Calculated properties

compound & symmetry & system & method & remark & calculated band-gap energy [eV] \\
\hline
monoclinic Ti$_{2}$TeSe$_{6}$ & C2/m & nanosheet, 2 layers & r²SCAN+D3(BJ) & - & 0.22 \\
monoclinic potassium manganese chloride & P2$_{1}$/m & - & HISS & not the ground state & 5.71 \\
Na$_{3}$CrO$_{4}$ & - & film, in (100) orientation,, about 10 Å thick (on the ordered crystal's own axes), with S for the outermost O & MS-B86bl & doubtful: so small a gap may close between the k-points & 0.04 \\
monoclinic CuGaTeS & Cc & - & r2SCAN & - & 0.92 \\
rhombohedral NaAuBr$_{2}$ & R-3m & - & RS-DDH & - & 5.31 \\
cubic Mn$_{2}$FeAl & Fm-3m & - & PBEsol & not the ground state & 0.00 \\
rhombohedral SrMg$_{2}$Pt(11-20) surface & R3m & 11.5 Å film & HSE06 & - & 0.00 \\
monoclinic Cu$_{7}$Al$_{3}$ & C2/m & - & HISS & - & 0.00 \\
tetragonal LaRh$_{2}$B$_{2}$N(100) surface & I4/mmm & 9.7 Å film & HSE06 & - & 0.00 \\
monoclinic Ni$_{3}$Cu(010) surface & C2/m & 7.4 Å film & PBEsol & - & 0.00 \\
Mg4AsSe2I & I-4 & - & LDA & - & 1.64 \\
tetragonal V$_{3}$Cr$_{5}$(110) surface & P4/mmm & 6.1 Å film & HISS & - & 0.00 \\
rhombohedral ScHf$_{2}$Zr$_{4}$(10-11) surface & R-3m & 8.2 Å film & r²SCAN+SOC & - & 0.00 \\
monoclinic ferrous pyrophosphate(010) surface & C2/m & 12.0 Å film & optB88-vdW & doubtful: the gap is so narrow that the bands may be crossed or inverted & 0.08 \\
tetragonal TaNbC$_{2}$ & P4/mmm & - & rev-vdW-DF2 & - & 0.00 \\
tetragonal V$_{4}$Al$_{3}$(100) surface & I4/mmm & 6.2 Å film & HISS & - & 0.00 \\
cubic TiCoNiZn(110) surface & F-43m & 4.1 Å film & HISS & - & 0.00 \\
TaVSi & P4/nmm & - & PBEsol+DMFT & - & 0.00 \\
SrCaLa2Ag2Te6 & Pm & - & HSE06 & - & 1.42 \\
BeZn4Te5 & Cm & - & LC-ωPBE & - & 7.03 \\
Ca2LaIr & Pnma & (010) surface, 4.8 Å film & HSE06 & - & 0.00 \\
monoclinic Ta$_{2}$Re$_{2}$W$_{3}$ & Cm & - & vdW-DF-cx & - & 0.00 \\
La4Sc & I4/mmm & (101) surface, 10.7 Å film & r2SCAN & - & 0.00 \\
Hf2Pt2GaBi & I-42d & - & HSE06 & - & 1.12 \\